Computed values

According to HSE06 on r2SCAN geometries, a Ga atom (neighbours O at 1.81, 1.83 and 1.83 Å; nearest metal Zn at 2.54 Å; 2.81 Å from the defect) with the most spin in its sphere at an O vacancy holding one H (charge 0; as H on metal; the missing O was bonded to 1 Ga and 2 Zn; nearest metals Zn at 1.9 Å, Ga at 1.9 Å, Zn at 2.2 Å, Ga at 2.8 Å and Zn at 2.9 Å) in amorphous InGaZnO4 (remark: not checked against measurements; a learned potential made the glass; the structure isn't a minimum in HSE06; this method's Ga and In couplings were 30 to 70% too small in two measured radicals; the isotropic part lacks core polarization; this form is never the stable one in HSE06) has an isotropic ⁶⁹Ga hyperfine coupling of 932 MHz, a principal ⁶⁹Ga hyperfine value (smallest in size) of 861 MHz, a principal ⁶⁹Ga hyperfine value (middle in size) of 863 MHz and a principal ⁶⁹Ga hyperfine value (largest in size) of 1073 MHz.